Computed values

We ran r2SCAN+rVV10 on TlCuI2 (I-4m2) and found that its volume per atom is 32 Å³ per atom.
We ran DFT (r2SCAN) on TmAgSn (P63mc) and found that its volume per atom is 23 Å³ per atom.
As measured, VYO4 (I41/amd) has a thermal conductivity of 7 W/(m K) (single crystal, along a, undoped, approximate literature average). When wakefieldite (VYO4) (temperature: 300) is calculated with Boltzmann equation in PET-MAD, on a structure that the potential relaxed and DFT didn't, the average phonon thermal conductivity at 300 K from Boltzmann transport with an ML potential is 9.20 W/m·K, the largest eigenvalue of the κ_l tensor at 300 K (MLIP + BTE) is 12.94 W/m·K, the smallest eigenvalue of κ_lat (ML potential, phonon BTE, T = 300 K) is 7.33 W/m·K, the anisotropy factor κ_lat(max)/κ_lat(min) at T = 300 K from the BTE with MLIP force constants is 1.77, the Tr(κ_L)/3 of the isotope-pure crystal at 300 K from the phonon Boltzmann equation with an ML interatomic potential is 9.22 W/m·K and the average phonon linewidth-to-frequency ratio at 300 K from the Boltzmann transport equation with a machine-learned interatomic potential is 1.8 %.
We ran DFT (r2SCAN) on AgO (I41/acd) and found that its rms group velocity of electrons at the Fermi energy is 3.11 10⁵ m/s.
When Ta3Ca2LiO10 (I-4m2) is calculated with hybrid DFT (HSE06), the calculated direct gap E_g^dir is 4.19 eV, the calculated density is 6.24 g/cm^3 and the E_hull (compound itself excluded from the hull) is 77 meV/atom.
We ran hybrid DFT (HSE06) on CuCNO (Cmcm) and found that its calculated direct gap E_g^dir is 3.41 eV.
We ran r2SCAN+rVV10 on PbTlBaH (P3m1) and found that its calculated density is 8.21 g/cm^3, its E_hull (compound itself excluded from the hull) is 62 meV/atom, its cohesive energy of the solid is 2.93 eV atom⁻¹ and its total DOS at the Fermi energy is 0.01 per eV per atom.
When Pt2BaB2 (I4/mmm) is calculated with DFT (r2SCAN), the total magnetic moment per atom is 0.0 μ_B/atom.
When RhO2 (P42/mnm) (wavelength: 633, thickness: 200) is calculated with DFT (PBEsol), the plasma energy (minimum over polarisation directions) is 3.36 eV, the intermediate-to-maximum principal plasma frequency ratio is 1, the reflectance R at λ = 633 nm is 28 %, the plasmonic quality factor −ε_1/ε_2 at 633 nm is 0.00, the L* colour parameter is 66 and the a* is -8.
We ran DFT (r2SCAN) on Ag2BaSiSe4 (I222) and found that its conduction-band effective mass is 0.24 m₀.
We ran DFT (r2SCAN) on PdAgRb3O4 (Cmcm) and found that its calculated density is 5.02 g/cm^3, its E_hull (compound itself excluded from the hull) is -22 meV/atom and its cohesive energy of the solid is 3.32 eV atom⁻¹.
We ran DFT (PBE) on Ni2ZrGe2 (I4/mmm) and found that its volume per atom is 15 Å³ per atom.
When BiAl3Zn2Ba4K (P-6m2) (pair: Al Zn) is calculated with PET-MAD, in a cluster expansion on structures that the potential relaxed and DFT didn't, the E_ord (MLIP-CE) is 11 meV/atom.
We ran anisotropic Eliashberg theory in PBEsol on Ru2MgSc (Fm-3m) and found that its superconducting transition temperature from anisotropic Eliashberg theory is 1.9 K.
When HfSiTe (P4/nmm) is calculated with r2SCAN+rVV10, from the optical spectrum, the ħω_p (Drude) is 3.66 eV.
When Li4FeSb2 (P4122) is calculated with DFT (r2SCAN), the calculated density is 4.09 g/cm^3, the E_hull (compound itself excluded from the hull) is 70 meV/atom and the cohesive energy of the solid is 2.80 eV atom⁻¹.